Computed values

Compound, Space group, Case, Theory, Remark, Result
Co diffusion along the Σ5 (210)[001] symmetric tilt grain boundary in fcc Ir, -, -, DFT (r2SCAN), this method missed its lab check, energy of the substitutional Co above the most stable state of Co there 0.00 eV; energy of the pair of substitutional Co and a vacancy on Ir sites above the most stable state of Co there 1.29 eV; energy of the Co interstitial or interstitialcy above the most stable state of Co there 0.73 eV
O interstitial in amorphous In-Ga-Zn-O (In:Ga:Zn = 2:1:3), -, "at a site where it rests at charge 0 as a peroxide ion, with O bonded to Zn at 2.01 Å, Ga at 2.13 Å, Zn at 2.39 Å, and O bonded to Zn at 1.98 Å, Zn at 2.09 Å, In at 2.50 Å", HISS, "a learned potential made the glass; not checked against measurements, and a related check on crystals missed; a single hole may be bound too weakly; one site in one model; includes a lasting rearrangement of the glass", effective correlation energy U -0.65 eV
amorphous InGaZnO4 with a surface OH density of 6.9 nm⁻², -, "band of the rock of CH3 bonded to C (mixed with the twist of CH2 bonded to C and Zn; the lower in wavenumber of 2 such; 2 modes per cell) at the reacting site before the step O-H* + O-ZnEt* → (O)2Zn* + C2H6 (earlier: ZnEt2 binds at O-H and loses Et as C2H6), simulation cell of 1.2 nm²", r2SCAN+rVV10, "such values missed their lab check in r2SCAN+rVV10; one small patch, and a learned potential made the glass", harmonic wavenumber of the band's lowest mode 944 cm-1; harmonic wavenumber of the band's highest mode 963 cm-1
N atom adsorbed on a clean rutile GeO2(110) slab, -, coverage of 0.93 nm⁻², ωB97M-V//r2SCAN+rVV10, not checked against measurements; depends on the slab's thickness, adsorption energy (negative if bound) -0.89 eV; adsorption energy (against half a free N2 molecule) 4.11 eV
amorphous In-Ga mixed oxide with a molar In-to-Ga ratio of 3:1, -, "O atom (neighbours Ga at 1.98 Å (which has 4 O), Ga at 2.08 Å (5 O), In at 2.24 Å (5 O), In at 2.29 Å (5 O); 2.19 Å from the defect) at an O vacancy (charge +2; the missing O was bonded to 2 In and 1 Ga; nearest metals In at 2.3 Å, Ga at 2.3 Å, In at 2.4 Å, Ga at 3.2 Å and In at 3.4 Å)", DFT (r2SCAN), "not checked against measurements; a learned potential made the glass; includes a lasting rearrangement of the glass; without the cell's charged background, about 0.2 eV higher per unit of positive charge; with the core hole its sign may differ", initial-state O 1s binding-energy shift (relative to its element's mean in the defect-free film) 0.68 eV; initial-state O 1s binding-energy shift (relative to the same atom without the defect) 0.86 eV
InP, F-43m, "ordered alloy with C on 1 of 8 In sites, R3m In7CP8 simulation cell, zero net charge", RPBE, may be of another magnetic state, mean lattice constant a (of the host's cell) 5.910 Å; mean cell angle α (of the host's cell) 88.31 degrees; mean cell angle β (of the host's cell) 88.31 degrees; mean cell angle γ (of the host's cell) 88.31 degrees
"amorphous mixed oxide of indium, gallium and zinc in the atomic proportions 1:1:4", -, "O atom (bonded to 3 Zn; to 1 In and 3 Zn without the defect; 2.67 Å from the defect) at interstitial H (charge -1; as a hydroxyl; nearest metals Zn at 2.5 Å, Zn at 2.5 Å, In at 2.7 Å, Zn at 2.7 Å and Zn at 2.8 Å)", DFT (r2SCAN), "not checked against measurements; a learned potential made the glass; metals trap two of the electrons, and in HSE06 such forms are almost never as stable as charge +1; includes a lasting rearrangement of the glass; without the cell's charged background, about 0.2 eV higher per unit of positive charge; with the core hole its sign may differ", initial-state O 1s binding-energy shift (relative to its element's mean in the defect-free film) -0.61 eV; initial-state O 1s binding-energy shift (relative to the same atom without the defect) -0.70 eV
α-cristobalite SiO2(101) with 4.9 single silanols per nm², -, "etch step (*NH)Si(CH3)3 + HF(g) → *NH2 + SiF(CH3)3(g) (HF breaking the last Si-N back bond), 1.63 nm² cell", transition-state theory on HSE06-D3(BJ)//r2SCAN+rVV10 with a ωB97M-V cluster correction, r2SCAN+rVV10 missed its lab check on barriers; a higher saddle may lie on the way; the saddle covers only a later part of the step, "log10 of the rate of crossing the barrier in s⁻¹ (from the gas at 1 Torr, per free site, 250 °C) 2.5; log10 of the rate of crossing the barrier in s⁻¹ (from the gas at 1 Torr, per free site, 600 °C) 2.1; log10 of the rate constant of crossing the barrier in s⁻¹ (from the adsorbed state, 25 °C) 3.4; log10 of the rate constant of crossing the barrier in s⁻¹ (from the adsorbed state, 250 °C) 7.3; log10 of the rate constant of crossing the barrier in s⁻¹ (from the adsorbed state, 600 °C) 9.5"
monoclinic ZrO2, P21/c, "Se on O's site, on the O site with 3 Zr neighbours at a mean 2.09 Å, net spin 0 μB at charge +8 and 1 μB at charge +7", DFT (r2SCAN), it has rearranged away from the named sites; one charge is never the lowest (negative U); an unsure charge correction; such energies were too low in their lab check, vertical emission energy if radiative (electron capture at charge +8) 2.06 eV
GaAs, -, "complex of boron replacing gallium and a gallium-on-arsenic antisite defect, minimum-energy configuration at every charge state", DFT (r2SCAN), -, "lowest principal value of the elastic dipole (positive if it expands the crystal) (charge +1, Fermi level at the valence band top) -11.4 eV; middle principal value of the elastic dipole (positive if it expands the crystal) (charge +1, Fermi level at the valence band top) -7.6 eV; highest principal value of the elastic dipole (positive if it expands the crystal) (charge +1, Fermi level at the valence band top) 0.5 eV"
In on Hf's site near the interface of amorphous HfO2 on amorphous InGaZn4O7, -, "1.1 Å into the amorphous HfO2 from interface 2, at a site bonded to 6 O", DFT (r2SCAN), one site in one model; involves a charge at which the stack's own anions bond to each other; not converged with the cell's size; the same calculation in HSE06 missed its lab check, effective correlation energy U (charge 0) -0.08 eV
P42/nmc tetragonal HfO2 containing 6.25% magnesium and 6.25% molybdenum on the metal sites, -, "fully relaxed Hf28Mg2Mo2O64 supercell, one special quasi-random structure", r2SCAN+rVV10, "this method missed its lab check; the tetragonal cell is distorted, and is tetragonal only on average", energy relative to the polar Pca21 phase 27.7 meV per formula unit
interstitial Rh in amorphous Ta3N5, -, "charge state +3, E_F at midgap, averaged over the lowest-energy site of each cell", HSE06 on r2SCAN geometries, not checked against measurements; a learned potential made the glass, solution energy (against a free Rh atom) -5.54 eV
CoSi2, -, "open step along [11-2] on the (111) surface, fluorite (C1) lattice, unreconstructed, monolayer-high step", DFT-PBEsol, the same calculation in r2SCAN+rVV10 missed its lab check, "ratio of step energies (this one's per length to that of the B step (close-packed, with a triangular microfacet)) 1.19; step formation energy per length (extrapolated to an isolated step from terraces 5.6 to 13.1 Å wide) 202.1 meV/Å"
aqueous hydrolysis of the silicon model compound Si(SiH3)(OH)2-SiH3 at the Si-Si bond, -, "microsolvated by 4 additional waters, in pure water, direct adduct-free channel", ωB97M-V/SMD//B3LYP-D4, this method missed its lab check, gas-phase electronic part of the Gibbs energy barrier at 25 °C 47.0 kJ/mol; continuum solvation part of the Gibbs energy barrier at 25 °C -19.8 kJ/mol; zero-point part of the Gibbs energy barrier at 25 °C 7.4 kJ/mol; thermal enthalpy part of the Gibbs energy barrier at 25 °C -4.5 kJ/mol; entropic (-TΔS) part of the Gibbs energy barrier at 25 °C 58.0 kJ/mol
clean TiN(100) surface, -, "O atom (bonded to C, and to Ti of the surface; one of 2 alike) of intact adsorbed RuCpEt(CO)2, surface coverage 0.86 nm⁻²", PBEsol ΔSCF on r2SCAN+rVV10 geometries, "its lab check passed, but had no case like this", "core-level O 1s binding energy (from the Fermi level, calibrated to one measured line) 532.14 eV"
reaction Ru(Me-amd)2(CO)2* → Ru(Me-amd)(CO)2* + Me-amd* on Ru(10-15) precovered with 11.8 H per nm², -, "1.69 nm² cell, Me-amd: N,N'-dimethylacetamidinate", rev-vdW-DF2, "this method missed its lab check on clean surfaces' barriers; an adsorbed state may be short-lived; the barrier may be far too high, as the path may not begin at the reactant's lowest pose; the saddle has no imaginary mode on a rigid slab", activation barrier from the adsorbed reactant 0.63 eV
reaction Al(CH3)2Cl* → Al(CH3)Cl* + CH3* on Al/Sc-terminated Al3Sc(111) precovered with 8.6 CH3 per nm², -, A = 1.16 nm², RPBE//rev-vdW-DF2, it binds differently on the clean surface, "energy of the transition state less that on the clean surface, both relative to the gas 3.12 eV"
vitreous TiSi2O6, -, "one Ne atom, energetically preferred site in one glass model, centered 3.12 Å from the nearest atom of the unperturbed network, closest approach Ne–O at 3.12 Å", r2SCAN+rVV10, not checked against measurements; a learned potential made the glass, "solution energy (from the free gas, negative if bound) -0.15 eV; zero-point correction to the solution energy 0.01 eV"
orthorhombic GeSe, -, "bismuth replacing selenium, under the most favourable growth conditions for the dopant, Δμ_Bi = -0.42 eV and Δμ_Se = -0.45 eV relative to the elemental phases", r2SCAN+rVV10 with HSE06 band edges, not checked against measurements, formation energy with Fermi level at valence band top (charge +3) 1.84 eV; formation energy with Fermi level at valence band top (charge +1) 1.80 eV; formation energy with Fermi level at valence band top (charge 0) 2.09 eV; formation energy with Fermi level at valence band top (charge -1) 2.35 eV; formation energy with Fermi level in mid gap 1.67 eV
zinc segregated at the W(001)∥TiN(001) coincidence interface, -, "most energetically favourable site, 1 impurity atom per 0.80 nm², cell matching 8:9, misorientation 45°, strain on TiN -0.2%/-0.2%", DFT (r2SCAN), "an idealized interface, with no sites tried inside the TiN", shortest Zn-Ti distance from the solute 2.55 Å; shortest Zn-W distance from the solute 2.57 Å; shortest Zn-N distance from the solute 3.12 Å; Bader charge of the Zn solute -0.38 e; Voronoi volume of the Zn solute 15.6 Å³
β-Si3N4(0001) termination carrying 6.0 OH + 6.0 NH per nm², -, "Hf atom (in C12H33HfN4; bonded to 4 N, and to O of the surface) of reacted Hf(NEtMe)4 (turned into C12H33HfN4 (with H from the slab, on O)), surface coverage 0.67 nm⁻²", r2SCAN+rVV10, "the surface is metastable, as it has a lower form; other products may be lower", shortest bond length Hf-N 2.02 Å; longest bond length Hf-N 2.40 Å; bond length Hf-O (to the surface) 2.17 Å; height above the adsorbate-free surface's top heavy atom 2.2 Å
amorphous In-Ga oxide (In:Ga = 1:2), -, "O atom (neighbours Ga at 1.82 Å (which has 5 O), Ga at 1.89 Å (5 O), Ga at 2.04 Å (5 O)), defect-free, quenched sample 3", HSE06 ΔSCF on r2SCAN geometries, not checked against measurements; a learned potential made the glass, core-level O 1s binding-energy shift (relative to its element's mean in the defect-free film) -0.19 eV
amorphous In-Zn mixed oxide with a molar In-to-Zn ratio of 5:1, -, "In atom (bonded to 5 O; 2.86 Å from the defect) at an O vacancy holding two H (charge +2; as one H on metal and a hydroxyl; the missing O was bonded to 3 In; nearest metals In at 2.0 Å, In at 2.3 Å, In at 2.7 Å, Zn at 2.8 Å and In at 3.5 Å)", DFT (r2SCAN), "such values missed their lab check, which had only other elements; a learned potential made the glass", quadrupole coupling C_Q of ¹¹⁵In 203 MHz; field-gradient asymmetry η 0.57
zinc-blende ZnS, F-43m, "silicon replacing sulfur, chemical potentials referenced to the elemental phases", hybrid DFT (HSE06), not checked against measurements, formation energy with Fermi level at valence band top (charge -1) 6.96 eV; formation energy with Fermi level at valence band top (charge -2) 9.57 eV
cubic diamond (C), -, "zinc on a lattice site, charge 0, spin 1, about C2v symmetry, nucleus: C with 3 C at 1.49 to 1.50 Å and 1 Zn at 1.84 Å, with the most spin, mean of 2 alike", hybrid DFT (HSE06), -, principal ¹³C hyperfine value (smallest in size) 9.43 MHz; principal ¹³C hyperfine value (middle in size) 10.7 MHz; principal ¹³C hyperfine value (largest in size) 86.9 MHz; core-polarization part of the isotropic ¹³C hyperfine coupling -30.6 MHz
Al2O3/Si(001) interface, -, O atom (bonded to 1 P at 1.65 Å and 1 Si at 1.67 Å with an angle of 158°; bonded to the added P; 0.1 Å into the Si from the interface) at a Si dangling bond (backed by two Si and one O) with P in place of the Si (charge 0; 0.5 Å into the Si from the interface) in a stack, PBEsol ΔSCF on HSE06 geometries, atoms' shifts narrowly missed their lab check; one small model of the interface, core-level O 1s binding-energy shift (relative to the same atom without the defect) 0.13 eV; initial-state part of the O 1s shift (relative to the same atom without the defect) 0.35 eV; final-state (screening) part of the O 1s shift (relative to the same atom without the defect) -0.22 eV
"amorphous mixed oxide of indium, gallium and zinc in the atomic proportions 1:4:1", -, "Ga atom (neighbours O at 1.82, 1.82, 1.88 and 1.91 Å; nearest metal Ga at 2.83 Å; 2.61 Å from the defect) at interstitial H (charge +1; as a hydroxyl; nearest metals Zn at 2.4 Å, Ga at 2.6 Å, In at 2.7 Å, Ga at 2.9 Å and Ga at 3.3 Å)", HSE06 ΔSCF on r2SCAN geometries, "not checked against measurements; a learned potential made the glass; without the cell's charged background, about 0.2 eV higher per unit of positive charge", core-level Ga 2p binding-energy shift (relative to its element's mean in the defect-free film) 0.36 eV
corundum-type Ga2O3, -, "manganese replacing gallium, charge state +1, 3 unpaired electrons, free-carrier scattering neglected, defect concentration 1 × 10²⁰ cm⁻³, directionally averaged", HSE06 (partly with r2SCAN force constants) + T-matrix and Boltzmann transport, the same calculation in r2SCAN missed its lab check on dopants that give free carriers; the defect's scattering is probably a little low; leaves out scattering by the defect's spin or reorientation, lattice thermal conductivity at 200 K 23.5 W/(m K); lattice thermal conductivity at 400 K 10.3 W/(m K); lattice thermal conductivity at 600 K 6.78 W/(m K)
fluorine incorporated in place of oxygen in an amorphous In-Zn-O network (In-to-Zn ratio of 1 to 2), -, "at an O site with original bond lengths of 1.92, 1.99 and 2.08 Å (Zn–O) and 2.10 Å (In–O)", HISS, a learned potential made the glass; not checked against measurements; one site in one model, "reaction energy of filling the O vacancy (negative if favourable) (from ½F2, charge 0 when empty and +1 when filled, Fermi level at the conduction band minimum) -4.09 eV; reaction energy of filling the O vacancy (negative if favourable) (from ½F2, charge +2 when empty and +1 when filled, Fermi level at the conduction band minimum) -4.55 eV"
ordered Hf0.5Zr0.5O2, Pc, "yttrium replacing hafnium, polar orthorhombic phase, Hf and Zr in alternate (001) planes, charge +1, spin 1, about C1 symmetry, nucleus: O with 2 Zr at 2.11 to 2.16 Å, 1 O at 2.29 Å and 1 Y at 2.35 Å, 4.38 Å from the atom with the most spin", PBEsol on HSE06 geometries, "a lower, rearranged state exists; the defect's images may have set the spin's place", isotropic ¹⁷O hyperfine coupling a -15.8 MHz; axial ¹⁷O hyperfine coupling b (A∥ = a + 2b) -32.1 MHz; quadrupole coupling eQVzz/h of ¹⁷O -6.35 MHz; net spin on the atom (in its Voronoi cell) 0.423 electrons
amorphous In-Ga mixed oxide with a molar In-to-Ga ratio of 1:1, -, "O atom (neighbours Ga at 1.83 Å (which has 4 O), Ga at 1.94 Å (4 O), In at 2.08 Å (5 O); 2.47 Å from the defect) at interstitial H (charge -1; as H on metal; nearest metals Ga at 1.6 Å, In at 2.0 Å, Ga at 2.7 Å, In at 2.7 Å and Ga at 3.3 Å)", HSE06 on r2SCAN geometries, such values missed their lab check; a learned potential made the glass; usually not the lowest form at this charge, quadrupole coupling C_Q of ¹⁷O 5.76 MHz; field-gradient asymmetry η 0.11